DFT results

rev-vdW-DF2 run on TaMoS2Se2 (P-6m2), Cl substituting for S, under -3% of biaxial strain in the (0001) plane (on the ordered crystal's own axes), 1 in 8 finished: substitution energy = 0.97 eV
PBE+D3(BJ) run on TiW2MoSe4Te3S (Pm) finished: formation energy = -0.53 eV/atom
GGA-PBEsol run on orthorhombic GaMg₆Sb (Pmm2), Mg(Sb)⁰, 32-atom cell finished: density of states within about 0.4 eV of the Fermi level = 0.451 states/eV per atom
MACE-MPA-0 (machine-learned potential) run on tetragonal Co₄Fe (I4/mmm) finished: bulk modulus = 161 GPa
optB88-vdW run on T′-CuLa₂O₄ (I4/mmm), (100)-oriented surface, 5.9 Å film (remark: doubtful: it includes the strain energy of another functional's geometry) finished: surface energy = 1.24 J/m2
SevenNet-0 (machine-learned potential) run on hexagonal Co₃Ge₂ (P-6m2), (11-20)-oriented surface, 7.9 Å film finished: surface energy = 1.20 J/m2
PBE+D3(BJ) run on monoclinic BiSb₅Te₉ (Cm) finished: volume = 31.8 Å³/atom
PBE0@PBE run on paralaurionite (ClHOPb), nanosheet, 2 layers finished: ionization energy = 6.98 eV
GGA-PBEsol run on cubic CaF₂ (Fm-3m) finished: lattice constant a = 5.418 Å; vs experiment: a = 5.463 Å (fluorite)
GGA-PBEsol run on orthorhombic Cd₃MgSSeTe₂ (Pmm2) finished: density = 5.091 g/cm³, mean distance to the nearest neighbour = 2.625 Å, lattice constant a = 4.397 Å, lattice constant b = 8.781 Å, lattice constant c = 6.147 Å, mean distance from Cd to its 4 nearest neighbours = 2.705 Å
GGA-PBE run on cubic Al₃Cu (Pm-3m) finished: density = 3.952 g/cm³, mean distance to the nearest neighbour = 2.779 Å, lattice constant a = 3.930 Å, mean distance from Cu to its 12 nearest neighbours = 2.779 Å, mean distance from Al to its 12 nearest neighbours = 2.779 Å
r2SCAN+D3(BJ) run on hexagonal SeTeW (P6₃mc), nanosheet, 2 layers (remark: doubtful) finished: ionization energy = 5.50 eV